- HfRuTe in F-43m, no spin: PBE formation energy -0.60 eV per atom